## orthorhombic ZnSc2N in No. 63
r²SCAN results
elastic stiffness C11: 231 GPa
elastic stiffness C12: 53.0 GPa
elastic stiffness C13: 57.9 GPa
elastic stiffness C22: 211 GPa
elastic stiffness C23: 52.8 GPa
elastic stiffness C33: 267 GPa